DFT results

In₃PtMg₁₂ [P4/mmm], neutral native indium interstitial (Inᵢ), supercell size: 32 atoms
functional: DFT (PBEsol)
average DOS within approximately ±0.4 eV of the Fermi level: 0.397 states/eV per atom

Ga₂ZnAuSc₄ [R3̄m], cadmium dopant on a zinc site (CdZn), 1 of 4 replaced
functional: DFT (PBEsol)
average DOS within approximately ±0.4 eV of the Fermi level: 0.734 states/eV per atom

Ga₂MnMg₆, slab cut parallel to the (101̄0) plane, approximately 14 Å thick, indexed in the unit cell of the ordered structure
functional: BEEF-vdW
remark: not the ground state
magnetic moment: 0.36 μ_B/atom

Y₄P₃Sb [Cmmm]
functional: PET-MAD-S 1.6 (machine-learned potential)
elastic-constant Debye temperature TD: 377.8 K

fluorite-type cobalt disilicide, cadmium dopant on a silicon site (CdSi), Cd doping level: 12.5%
functional: r2SCAN meta-GGA
a-axis length: 5.431 Å
average distance from the dopant site to its 4 nearest neighbors: 2.487 Å
relative change in mean atomic volume: 6.668 %

Ga₃In₃PAs₅ [Pm], neutral missing arsenic atom (VAs) (site 2 of 5), supercell size: 24 atoms
functional: r2SCAN meta-GGA
average outward relaxation of the first-neighbor shell around the defect: -0.180 Å
maximum host-atom displacement Δr_max: 0.714 Å

PtTiGe₂ [Pmc2₁]
functional: PET-OMat-S (machine-learned potential)
lowest optical phonon frequency at Γ (imaginary shown as negative): 71.22 cm⁻¹

BiGaIn₆ [P4/mmm], magnesium dopant on an indium site (MgIn) (next to 4 Ga and 8 In), 1 of 24 replaced
functional: DFT-LDA
average DOS within approximately ±0.4 eV of the Fermi level: 0.430 states/eV per atom

LaH₂I [P3̄m1], 2D form, 2 ML
functional: PBEsol+D3
E_vac − E_VBM: 5.69 eV

Cu (copper), gallium at a substitutional site (GaCu), 1 of 27 replaced
functional: r2SCAN meta-GGA
average DOS within approximately ±0.4 eV of the Fermi level: 0.270 states/eV per atom

Sc₄CS₃ [Cmmm]
functional: HSE06 hybrid DFT
calculated VBM–CBM gap: 0.00 eV

Pt₂Sc₃Mg [Pmc2₁], hafnium dopant on a scandium site (HfSc) (site 1 of 3), 1 of 12 replaced
functional: DFT (PBEsol)
ΔE_sub: 0.32 eV

Mo₃NbN₄ [P3m1], carbon dopant on a nitrogen site (CN) (site 4 of 8), C doping level: 12.5%
functional: HISS
average DOS within approximately ±0.4 eV of the Fermi level: 0.280 states/eV per atom

Ir₂Ru₂SrBaO₁₂ [C2]
functional: r2SCAN meta-GGA
remark: doubtful
ρ: 6.401 g cm⁻³
average nearest-neighbor distance ⟨dNN⟩: 2.013 Å
a-axis length: 11.92 Å
unit-cell parameter b: 9.191 Å
lattice constant c: 5.305 Å
interaxial angle β in the conventional cell: 116.4 degrees

VMo2TaS8 [Pmm2], Nb substituting for Mo (site 2 of 2), 1 in 4
functional: r2SCAN+rVV10
a-axis length: 3.239 Å
unit-cell parameter b: 12.21 Å
lattice constant c: 5.617 Å
average distance from the dopant site to its 6 nearest neighbors: 2.453 Å
relative change in mean atomic volume: 1.415 %

BiYO₂F₂ [P4̄m2], neutral missing bismuth atom (VBi), 24-atom supercell, referenced to the pure elements
functional: r2SCAN meta-GGA
defect formation energy: 4.21 eV

BiIn₃Mg₁₂ [P4/mmm], neutral carbon in an interstitial position (Cᵢ), supercell size: 32 atoms
functional: HSE06 hybrid DFT
remark: doubtful
average DOS within approximately ±0.4 eV of the Fermi level: 0.338 states/eV per atom

HfZnCuLiS₄ [P222]
functional: SevenNet-0 (machine-learned potential)
compression modulus: 53 GPa

GaTaO₄ (gallium orthotantalate) [I4₁md], (100) slab, 9.8 Å thick
functional: DFT (PBEsol)
E_vac − E_VBM: 7.42 eV

In₂Ag₃Sb₂ [P1̄]
functional: MS0
remark: doubtful: the cells may differ in a second way, such as a distortion that only some of them made, so their differences needn't come from the stated change
average DOS within approximately ±0.4 eV of the Fermi level: 0.340 states/eV per atom

GaCuAg [P6̄m2], neutral boron in an interstitial position (Bᵢ), supercell size: 36 atoms
functional: r2SCAN meta-GGA
average DOS within approximately ±0.4 eV of the Fermi level: 0.271 states/eV per atom

SnHfO₄ [Cmmm]
functional: HISS
calculated VBM–CBM gap: 5.28 eV

SrAuAs [P63/mmc], neutral Cu interstitial, 24-atom cell, from the pure elements
functional: r2SCAN meta-GGA
defect formation energy: 2.25 eV

Ta5Nb2MoC8 [C2/m], Zr substituting for Nb, 1 in 4
functional: MACE-MPA-0 (machine-learned potential)
ΔE_sub: -1.05 eV